First-principles data

r2SCAN meta-GGA run on Y3AlN2 [P63/mmc], (10-10) surface finished: r2SCAN molecular adsorption energy of H2 = -0.14 eV
r2SCAN meta-GGA run on tetragonal Zn2GeS4(001) [I-4] finished: r2SCAN molecular adsorption energy of H2 = -0.07 eV
r2SCAN meta-GGA run on tetragonal FeCo8(301) [I4/mmm] finished: r2SCAN molecular adsorption energy of H2 = -0.32 eV
r2SCAN meta-GGA run on CaFe2O4-type BaLa2O4(001) finished: r2SCAN molecular adsorption energy of H2 = -0.10 eV
r2SCAN meta-GGA run on trigonal CeCuGeH(01-12) [P-3m1] finished: r2SCAN molecular adsorption energy of H2 = -0.12 eV
r2SCAN meta-GGA run on rhombohedral Y4AsTe3(01-18) [R-3m] finished: r2SCAN molecular adsorption energy of H2 = -0.17 eV
r2SCAN meta-GGA run on orthorhombic Dy2Pd2Ge3(100) [Cmcm] finished: r2SCAN molecular adsorption energy of H2 = -0.17 eV
r2SCAN meta-GGA run on tetragonal Hf5MnZn4(001) [P4/mmm] finished: r2SCAN molecular adsorption energy of H2 = -0.19 eV
r2SCAN meta-GGA run on monoclinic InV3O9(101) [C2/c] finished: r2SCAN molecular adsorption energy of H2 = -0.16 eV
r2SCAN meta-GGA run on spinel manganese chromite(100) finished: r2SCAN molecular adsorption energy of H2 = -0.17 eV
r2SCAN meta-GGA run on LiNi4O5 [I4/m], (001) surface finished: r2SCAN molecular adsorption energy of H2 = -0.14 eV
r2SCAN meta-GGA run on hexagonal Ti2CSe(10-10) [P63/mmc] finished: r2SCAN molecular adsorption energy of H2 = -0.25 eV
r2SCAN meta-GGA run on monoclinic Al3AsTe3(010) [Cm] finished: r2SCAN molecular adsorption energy of H2 = -0.06 eV
r2SCAN meta-GGA run on monoclinic Zr8N7(221) [C2/m] finished: r2SCAN molecular adsorption energy of H2 = -0.21 eV
r2SCAN meta-GGA run on orthorhombic LaNiSn2(010) [Cmcm] finished: r2SCAN molecular adsorption energy of H2 = -0.17 eV
r2SCAN meta-GGA run on tetragonal La5RuTe4(001) [I4/m] finished: r2SCAN molecular adsorption energy of H2 = -0.28 eV
r2SCAN meta-GGA run on hexagonal BiZr4Te3(10-10) [P-6m2] finished: r2SCAN molecular adsorption energy of H2 = -0.26 eV
r2SCAN meta-GGA run on orthorhombic Nb5B6(131) [Cmmm] finished: r2SCAN molecular adsorption energy of H2 = -0.44 eV
r2SCAN meta-GGA run on cubic EuH(100) [Fm-3m] finished: r2SCAN molecular adsorption energy of H2 = -0.12 eV
r2SCAN meta-GGA run on orthorhombic CsGdSiS4(001) [P212121] finished: r2SCAN molecular adsorption energy of H2 = -0.05 eV
r2SCAN meta-GGA run on monoclinic Ho3Cu7Si4(20-1) [C2/m] finished: r2SCAN molecular adsorption energy of H2 = -0.16 eV
r2SCAN meta-GGA run on orthorhombic potassium metatitanate(101) [Cmcm] finished: r2SCAN molecular adsorption energy of H2 = -0.10 eV
r2SCAN meta-GGA run on tetragonal Lu4HfN5(001) [I4/mmm] finished: r2SCAN molecular adsorption energy of H2 = -0.09 eV
r2SCAN meta-GGA run on orthorhombic Ba4Ru3O10(010) [Cmce] finished: r2SCAN molecular adsorption energy of H2 = -0.10 eV
r2SCAN meta-GGA run on orthorhombic MnCoB3(010) [Cmcm] finished: r2SCAN molecular adsorption energy of H2 = -0.24 eV
r2SCAN meta-GGA run on hexagonal AgCuGa2O4(11-20) [P-6m2] finished: r2SCAN molecular adsorption energy of H2 = -0.10 eV
r2SCAN meta-GGA run on triclinic Pr2Mo4O15(101) [P-1] finished: r2SCAN molecular adsorption energy of H2 = -0.13 eV
r2SCAN meta-GGA run on La3FeBr3 [P21/m], (001) surface finished: r2SCAN molecular adsorption energy of H2 = -0.06 eV
r2SCAN meta-GGA run on LiSr2Ga7 [P-4m2], (112) surface finished: r2SCAN molecular adsorption energy of H2 = -0.09 eV
r2SCAN meta-GGA run on orthorhombic Zr3NiO(010) [Cmcm] finished: r2SCAN molecular adsorption energy of H2 = -0.26 eV
r2SCAN meta-GGA run on tetragonal Ag2MgGeTe4(110) [I-4] finished: r2SCAN molecular adsorption energy of H2 = -0.13 eV
r2SCAN meta-GGA run on orthorhombic Sc4O(041) [Cmce] finished: r2SCAN molecular adsorption energy of H2 = -0.25 eV